First-principles data

GAM predicts that In substituting for W in WAlO4 (Cmmm) (1 in 4) (remark: doubtful: a missing or small moment may come from starting with too little spin, or none) has a density of states within about 0.4 eV of the Fermi level of 0.149 states/eV per atom. DFT-PBEsol predicts that Co3PdNi (Cmcm) has a calculated band gap of 0.00 eV. r2SCAN+rVV10 predicts that neutral aluminum on the copper site (Al_{Cu}) (next to 8 Cu) in V-Cu-Al compound VCu5Al2 (Pmmm) (supercell size: 32 atoms) has a density of states within about 0.4 eV of the Fermi level of 0.314 states/eV per atom, a net spin moment of the cell of 0.000 μB and a largest spin moment on one atom of 1.935 μB. HSE12s gives a zinc dopant on an aluminum site (Zn_{Al}) (4-fold site) in Y-Cu-Ga-Al compound Y2Cu4GaAl3 (C222) (1 in every 9 substituted) a density of states within about 0.4 eV of the Fermi level of 0.425 states/eV per atom. DFT-r2SCAN predicts that Mg2Zn2SnSiO8 (C2/m) has an energy of mixing from MgZnSnO4 and MgZnSiO4 in the Imma structure of 25.40 meV/atom. DFT-r2SCAN gives the (11-20) facet of zirconium nickel germanide (ZrNiGe) (P63mc) (8.1 Å thick) a mean distance to the nearest neighbour of 2.444 Å, a distance between the film's outermost nuclei of 6.335 Å and a shortest distance between two atoms of 2.415 Å. rVV10 predicts that an indium dopant on a hafnium site (In_{Hf}) in hafnium titanium telluride (HfTiTe4) (P2/m) (1 in every 4 substituted) has a density of states within about 0.4 eV of the Fermi level of 0.473 states/eV per atom. HISS gives S substituting for O (site 3 of 3) in LaFe3B4O12 (R32) (4.17% S) (remark: not the ground state) a calculated widest gap near the Fermi level of 3.500 eV, a calculated gap between filled and empty levels of 3.500 eV, a net spin moment of the cell of 30 μB and a largest spin moment on one atom of 4.267 μB.